DFT results

Task: estimate the r²SCAN+D3(BJ)-ATM result for AgGaSe2O8 (C2/m) (-3% biaxial strain in the (001) plane).
Answer: low-frequency dielectric constant 8.8

Q: What does DFT-r2SCAN give for Mg3STe2 (Cc) (at 0.5 GPa)?
A: The low-frequency dielectric constant is 7.2.

Q: What does DFT-PBEsol give for HgO2Sr (P6_3/mmc)?
A: The low-frequency dielectric constant is 7.4.

Q: What does DFT-PBEsol give for CsNaP2Zn2 (P-3m1) (remark: doubtful)?
A: The low-frequency dielectric constant is 14.7.

Task: estimate the DFT-r2SCAN result for AgCdCsTe2 (I-4m2).
Answer: low-frequency dielectric constant 12.4

Task: estimate the DFT-PBEsol result for Br3CaIK2 (Cm) (uniaxial [010] strain of +3%, laterally clamped).
Answer: low-frequency dielectric constant 8.3

Task: estimate the DFT-PBEsol result for CdF6SrZn (P312).
Answer: low-frequency dielectric constant 8.1

Q: What does DFT-PBEsol give for KRhSe2 (R3m) (remark: doubtful)?
A: The low-frequency dielectric constant is 14.2.

Task: estimate the DFT-PBEsol result for hafnium(IV) fluoride (HfF4) (Fdd2).
Answer: low-frequency dielectric constant 8.5

Task: estimate the DFT-PBEsol result for ordered In0.75Al0.25P (I-42m) (under biaxial strain of -1.6% in the (100) plane) (remark: doubtful).
Answer: low-frequency dielectric constant 12.8

Measurements on unstrained CaO (NaCl type, Fm-3m) find a static permittivity of 11.8.
Q: What does DFT-r2SCAN give for calcia (CaO) (P6_3/mmc) (under biaxial strain of +1.5% in the (0001) plane)?
A: The low-frequency dielectric constant is 13.7.

Task: estimate the DFT-r2SCAN result for BeCd4Te5 (I-4) (at 2 GPa).
Answer: low-frequency dielectric constant 10.1